First-principles data

With evGW0@r²SCAN, we obtain for C12H10Cl2ZnN2O4 (P-1) a theoretical bandgap of 5.59 eV.
With HSE06, we obtain for ClPrSe (P4/nmm) (using the PrTeCl cell parameters) a theoretical bandgap of 1.79 eV.
Calculations on C2CuK2O6 (Fdd2) (under an applied pressure of 6 GPa) with HLE16 yield a theoretical bandgap of 0.98 eV.
With HSE06, we obtain for AlBiCu2Se4 (I-42m) a theoretical bandgap of 0.87 eV.